Simulation summary

Formula & Case & Functional & Remark & C_Q(¹¹⁵In) [MHz] & EFG tensor asymmetry \\
\hline
a-In–Ga–Zn–O with cation ratio In:Ga:Zn = 10:1:1 & In atom (bonded to 5 O; 2.84 Å from the defect) at interstitial H (charge +1; as a hydroxyl; nearest metals In at 2.7 Å, In at 2.7 Å, In at 2.8 Å, In at 2.8 Å and In at 2.9 Å) & DFT-r2SCAN & such values missed their lab check, which had only other elements; a learned potential made the glass & 193 & 0.38 \\